DFT results

* Rb2Sc2ZrS6 (C2/m): r²SCAN+rVV10 conduction-band effective mass 0.81 m₀